Task: estimate the SevenNet-0 (machine-learned potential) result for wurtzite indium arsenide (biaxial ε∥ = +1%, (0001) plane).
Answer: lowest Γ-point phonon frequency excluding acoustic modes (imaginary reported as negative) 45.31 cm-1

Q: What does DFT-PBE give for Ba2Bi2O2Se3 (space group C2/m, No. 12) (uniaxially strained by +1.5% along [010])?
A: The electron band mass is 0.33 m₀.

Task: estimate the AM05 result for TaNbCN (space group P3m1) (-2.4% uniaxial strain along [0001]).
Answer: electronic DOS in a window of about ±0.2 eV centered on the Fermi energy 0.495 states/eV per atom and mean carrier speed at the Fermi energy 3.857 10⁵ m/s

Task: estimate the DFT-PBEsol result for cubic Laves phase SrIr2 (biaxial ε∥ = +1%, (001) plane).
Answer: V/N 18.8 Å³ per atom

Q: What does DFT (LDA) give for Ag3Cu3Sn2 (space group Pm, No. 6)?
A: The a is 4.936 Å, the b-axis lattice constant is 4.467 Å, the length of lattice vector c is 5.644 Å, the theoretical density is 10.03 g cm⁻³, the average distance from each atom to its closest neighbor is 2.707 Å and the conventional-cell β is 91.12 °.

Q: What does DFT-PBEsol give for NdMn2Si2 (space group I4/mmm, No. 139) (+2% uniaxial deformation along [001], cell otherwise fixed)?
A: The net spin moment is 1.34 Bohr magnetons per atom.
Experiment gives unstrained NdMn2Si2 (ThCr2Si2 type, I4/mmm) a saturation moment per atom of 1.03 μB (powder, 4.2 K, at 20 kOe, Faraday method).

Q: What does r2SCAN+rVV10 give for ordered Zr0.5Ti0.5Si (space group Pmmm, No. 47)?
A: The electronic DOS in a window of about ±0.2 eV centered on the Fermi energy is 0.458 states/eV per atom and the mean carrier speed at the Fermi energy is 4.955 10⁵ m/s.

Q: What does DFT-r2SCAN give for ordered PbZr0.5Ti0.5O3 (space group Pmm2, No. 25) (biaxial ε∥ = -0.5%, (001) plane) (remark: doubtful)?
A: The electron band mass is 1.16 m₀.

Q: What does DFT-PBEsol give for CdSnPbCl6 (space group P312, No. 149) (remark: doubtful)?
A: The hole effective mass (harmonic mean over directions) is 0.864 m₀.

Task: estimate the PBE+D3(BJ) result for germanium tetrafluoride (space group I4/mmm, No. 139).
Answer: total (electronic + ionic) dielectric constant 17.1

Task: estimate the HSE06@PBE result for Cd2SSe (space group P3m1).
Answer: calculated lowest direct band-gap energy E_dir 1.446 eV

Q: What does DFT-PBEsol give for Si6CGe5 (space group P3m1, No. 156) (biaxial ε∥ = -1.5%, (0001) plane)?
A: The a is 3.748 Å, the length of lattice vector c is 18.84 Å, the theoretical density is 3.938 g cm⁻³, the average distance from each atom to its closest neighbor is 2.258 Å, the shortest Si–X distance (X in the first shell) is 1.900 Å and the d_max from Si to its first coordination shell is 2.393 Å.